| formula | space group | system | measured | functional | computed E_g [eV] |
|---|---|---|---|---|---|
| Zr3Rh | #223 | - | Zr3Rh (phase not stated): band gap = 0 eV (a metal, no gap) | hybrid DFT (HSE06) | 0.00 |
| Al4CO4 | Cmc21 | - | - | TPSS | 4.06 |
| 2H-vanadium disulfide | #194 | - | - | PBEsol+DMFT | 0.00 |
| ZrNb3C3 | #160 | pressurized to 1.5 GPa | - | HSE03 | 0.00 |